Computed values

compound & system & method & remark & result \\
\hline
free-standing (100) slab of monoclinic (P21/c) HfO$_{2}$ with 6 cation layers & HCl uptake: 2 per 27 Å² per face & r2SCAN+rVV10 & not checked against measurements & avg. bond length (cation layer no. 1 from the surface, top/bottom avg.) 2.209 Å; avg. bond length (cation layer no. 2 from the surface, top/bottom avg.) 2.126 Å; avg. bond length (cation layer no. 3 from the surface, top/bottom avg.) 2.126 Å \\
substrate-free ZrO$_{2}$ film with a thickness of 2 cation layers, cut parallel to the (010) plane of the polar Pca21 crystal & bulk polarization along c, pristine surfaces & r2SCAN+rVV10 & not checked against measurements; the film left that phase as it relaxed, and what it became depends on the search & avg. bond length (cation layer no. 1 from the surface, top/bottom avg.) 2.039 Å \\